First-principles data

* N substituting for one Sc atom in the outermost atomic layer of Sc-terminated ScSi(010), axes labelled so that c < a < b, relaxed N sits off its lattice site: BEEF-vdW on rescaled rev-vdW-DF2 geometries (remark: the same calculation in rev-vdW-DF2 missed its lab check on pure metals; metastable, as the impurity lies lower away from the site) ΔE$_{sub}$ (N from NH$_{3}$(g) − 3/2 H$_{2}$(g), Sc to Sc(s)) 2.32 eV
* Rh_Si in CsCl-type RuSi(110) (Ru/Si termination, site depth 2.1 Å): r²SCAN+rVV10 on rescaled rev-vdW-DF2 geometries (remark: the same calculation in rev-vdW-DF2 missed its lab check on pure metals) substitution energy E$_{sub}$ (Rh on the Si site, elemental solid reference states) 2.12 eV, seg. energy (ref. like site at depth 4.2 Å, negative favors this site) -0.20 eV
* Ta-site Re in amorphous Ta$_{39}$Al$_{14}$N$_{47}$, mean of the per-site values: r2SCAN (remark: not checked against measurements; a learned potential made the glass) substitution energy with bulk Re and bulk Ta as reference states 2.24 eV
* one palladium atom incorporated on the cobalt sublattice of CoAl at 2.1 Å below the Al/Co-terminated (110) face: BEEF-vdW on rescaled rev-vdW-DF2 geometries (remark: the same calculation in rev-vdW-DF2 missed its lab check on pure metals) formation energy of substitutional Pd on the Co site, referenced to solid Pd and ferromagnetic solid Co -0.32 eV, seg. energy (ref. like site at depth 4.1 Å, negative favors this site) -0.28 eV
* Br substituting for one Ni atom at a depth of 4.3 Å in Al-terminated NiAl(100): RPBE on rescaled rev-vdW-DF2 geometries (remark: the same calculation in rev-vdW-DF2 missed its lab check on pure metals; the clean slab may be magnetic; run without spin, though it may be magnetic) ΔE$_{sub}$ for μ(Br) = E(HBr gas) − ½ E(H$_{2}$ gas) and μ(Ni) = E(FM solid Ni) 5.15 eV
* Hf substituted for one Ti atom 4.2 Å below the TiN(100) surface: RPBE on rescaled rev-vdW-DF2 geometries (remark: the same calculation in rev-vdW-DF2 missed its lab check on pure metals) substitution energy E$_{sub}$ (Hf on the Ti site, elemental solid reference states) 0.19 eV
* substitutional Nb on one Si site 1.9 Å below the Si-terminated NbSi$_{2}$(10$\bar{1}$2) surface: r²SCAN+rVV10 on rescaled rev-vdW-DF2 geometries (remark: the same calculation in rev-vdW-DF2 missed its lab check on pure metals) substitution energy E$_{sub}$ (Nb on the Si site, elemental solid reference states) 1.61 eV, seg. energy (ref. like site at depth 4.1 Å, negative favors this site) -0.26 eV
* substitutional Nb atom in the top layer of Ru(10$\bar{1}$1): rev-vdW-DF2 (remark: this method missed its lab check on pure metals) substitution energy E$_{sub}$ (Nb on the Ru site, elemental solid reference states) -0.95 eV, seg. energy (ref. like site at depth 4.4 Å, negative favors this site) -0.35 eV